Computed values

clean rutile TiO$_{2}$(110) slab, ordered monolayer of the amine C4H11N (R-NH2 → RNH2*, R = butyl), 3.49 molecules per nm², 2 per cell; rev-vdW-DF2 (remark: not checked against measurements; sensitive to the slab's thickness); grafting energy per molecule from the vapour onto the ungrafted surface (favourable when negative): -1.48 eV; areal reaction energy ΔE/A (uncoated surface and gas as reference, ΔE < 0 favorable): -5.1 eV/nm²
pristine m-ZrO$_{2}$(001), ordered monolayer of the carboxylic acid C11H5F17O2 (R-COOH → RCOO* + H*, R = 1H,1H,2H,2H-perfluorodecyl, H* on a surface anion), 3.73 molecules per nm², 1 per cell; r2SCAN+rVV10 on rev-vdW-DF2 geometries (remark: not checked against measurements; the surface may rebuild to a lower form; includes a rearrangement of the surface); grafting energy per molecule from the vapour onto the ungrafted surface (favourable when negative): -3.33 eV
bare Rh(111) surface, ordered monolayer of the sulfonic acid C18H38O3S (R-SO3H → RSO3* + ½ H2, R = octadecyl), 4.6 molecules per nm², 2 per cell; r2SCAN+rVV10 on rev-vdW-DF2 geometries (remark: not checked against measurements); grafting energy per molecule from the vapour onto the ungrafted surface (favourable when negative): -2.97 eV; substrate workfunction (WF) before SAM deposition: 5.25 eV
uncoated wurtzite-phase ZnO (10-10), ordered monolayer of C6H6O (R-OH → RO* + H*, R = phenyl, H* on a surface anion), 2.39 molecules per nm², 2 per cell; optB88-vdW on rev-vdW-DF2 geometries (remark: not checked against measurements); grafting energy per molecule from the vapour onto the ungrafted surface (favourable when negative): -2.29 eV